First-principles data

| Compound | Symmetry | Case | Theory | Remark | Result | expt. |
|---|---|---|---|---|---|---|
| lanthanum tin oxide LaSnO | P4/nmm, no. 129 | - | the Boltzmann equation for a metal (on r2SCAN's electron-phonon coupling, with PBEsol's spin-orbit correction) | - | electron mean free path λ at 300 K (r2SCAN, with any SOC correction) 5.3 nm; r2SCAN electron-phonon resistivity at 300 K, SOC-corrected where applicable 47.12 μΩ-cm; 300 K resistivity of 8-nm-wide square nanowires from r2SCAN, corrected for spin-orbit interaction where applicable 52.9 μΩ-cm; Drude relaxation time at 300 K (r2SCAN, with any spin-orbit correction) 5.5 fs; ρ_max/ρ_min over crystal directions 10.80; phonon contribution to the resistivity at T = 300 K along the best-conducting axis 32.87 μΩ-cm | - |
| HfGe2 | P6222 | - | the Boltzmann equation for a metal (r2SCAN, scaled by Ziman's formula, with PBEsol's spin-orbit correction) | - | ρph(77 K) from Ziman's resistivity formula 3.22 μΩ-cm | - |
| strontium thorium nitride SrThN2 | R-3m, no. 166 | - | HSE06 | - | calculated electronic band gap 1.90 eV | - |
| Hf3CuN | Cmcm | - | r²SCAN | without scattering by electrons; metallic, and in good metals electrons carry most of the heat; the lattice part leaves out scattering by electrons, so may be too high | r2SCAN phonon thermal conductivity in the a direction at 300 K from Boltzmann transport theory 10.94 W/mK; κL along b at 300 K (r2SCAN, phonon BTE) 6.28 W/mK; c-axis lattice thermal conductivity at 300 K from the Boltzmann transport equation with r2SCAN 11.44 W/mK; isotope-pure κph at T = 300 K, averaged over directions (BTE, r2SCAN) 9.75 W/mK; max. principal κL (300 K, BTE, r2SCAN) 11.44 W/mK | - |
| normal spinel Al2MgO4 | - | - | r²SCAN | - | r2SCAN phonon thermal conductivity in the a direction at 300 K from Boltzmann transport theory 35.83 W/mK; κL along b at 300 K (r2SCAN, phonon BTE) 35.83 W/mK; c-axis lattice thermal conductivity at 300 K from the Boltzmann transport equation with r2SCAN 35.83 W/mK; MFP below which phonons contribute 50% of κ_lat at 300 K (r²SCAN, BTE) 87.2 nm; isotope-pure κph at T = 300 K, averaged over directions (BTE, r2SCAN) 36.28 W/mK; four-phonon contribution to the total scattering rate of heat-carrying phonons at 300 K (BTE, r2SCAN) 2.6 % | thermal conductivity = 14.6 W/(m K) (spinel, 298 K) |
| CuAu-ordered AlAs2Ga | - | wavelength: 589 | HSE06 with independent particles, at long wavelengths | - | n(0) (HSE06, IPA) 2.97; Δn(ω→0) (IPA on HSE06 bands) 0.002 | - |
| BaTiF6 | R-3m | - | r2SCAN+U+rVV10 | - | rigidity modulus 29 GPa; E 76 GPa | - |
| Sr3TaAs3O | Pnma | (001) surface | r2SCAN+rVV10 | - | E_surf 0.49 J m⁻² | - |
| rock-salt AsY | - | - | r2SCAN with the coupling to phonons | - | electronic heat capacity coefficient calculated with r2SCAN, after any correction for spin-orbit interaction 0.39 mJ/(mol K²) | - |
| AsBaFMn(112) surface | P4/nmm, no. 129 | - | r²SCAN | - | E_surf 0.82 J m⁻² | - |
| lanthanum copper molybdenum oxide La4Cu3MoO12 | P2_1/m, no. 11 | - | r2SCAN+U | - | compression modulus 116 GPa | - |
| ThTi2O6 | C2/m | - | r2SCAN+rVV10 | - | crystal density 6.12 g cm⁻³; energy above the lowest-energy combination of other phases 10 meV atom⁻¹; cohesive energy (E_coh) 7.36 eV atom⁻¹ | density = 6.08 g/cm³ (synthetic, solid-state reaction at 1610 C, X-ray diffraction) |
| potassium gadolinium oxide KGdO2 | R-3m, no. 166 | - | r²SCAN | - | rigidity modulus 50 GPa; E 126 GPa | - |
| rubidium bismuth sulfide RbBiS2 | R-3m, no. 166 | (10-14)-oriented surface | r2SCAN+rVV10 | - | E_surf 0.32 J m⁻² | - |
| sodium lithium telluride NaLiTe | Pnma, no. 62 | - | PBE0 | - | calculated smallest direct band-gap energy Eg,dir 3.84 eV; crystal density 3.58 g cm⁻³; energy above the lowest-energy combination of other phases -15 meV atom⁻¹ | - |
| zinc-blende GaN | - | - | r²SCAN | - | max. principal κL (300 K, BTE, r2SCAN) 224.11 W/mK | - |
| barium cadmium germanide BaCd4Ge2 | Cmmm, no. 65 | (041)-oriented surface | r²SCAN | - | E_surf 0.53 J m⁻² | - |
| Sr3MgTa2O9 | P-3m1 | - | r²SCAN | - | ΔEf -3.32 eV atom⁻¹ | - |
| ZrRhCu | Cmcm | - | GGA-PBEsol | - | rigidity modulus 57 GPa; E 153 GPa | - |
| zinc beryllium oxide Zn3BeO4 | I-42m, no. 121 | - | HSE06 | - | calculated electronic band gap 3.38 eV | - |
| FeCo | Fd-3m | - | r²SCAN | - | crystal density 8.40 g cm⁻³; energy above the lowest-energy combination of other phases 120 meV atom⁻¹; cohesive energy (E_coh) 4.79 eV atom⁻¹; total DOS at the Fermi energy 0.64 per eV per atom | FeCo (phase not stated): density = 8031 kg/m³, or 8.031 g/cm³ |
| HfAu | P4/mmm | (101) surface | r²SCAN | - | vacuum work function 4.33 eV | - |
| gallium aluminum antimonide GaAl4Sb5 | Imm2, no. 44 | - | Boltzmann equation in r2SCAN+rVV10 | - | relative coherence contribution to the lattice thermal conductivity at 300 K (dispersion-corrected r2SCAN) 0.46 %; κL anisotropy (max/min) at 300 K from the r²SCAN phonon BTE 1.28; r2SCAN BTE phonon thermal conductivity κph in the direction of poorest heat conduction at 300 K 32.62 W/mK; r2SCAN+vdW average phonon linewidth-to-frequency ratio at 300 K 0.3 %; direction-averaged lattice contribution to the thermal conductivity at 300 K from Boltzmann transport theory at the r2SCAN level 37.02 W/mK | - |
| intermetallic ScRu2Al | Fm-3m, no. 225 | - | r²SCAN | - | ΔEf -0.60 eV atom⁻¹ | - |